Simulation summary

optB86b-vdW predicts that γ-palladium(II) chloride has a net spin moment of 0.00 μB/atom.